Computed values

LiSmS2 (R-3m)
functional: r²SCAN
formation enthalpy: -2.08 eV/atom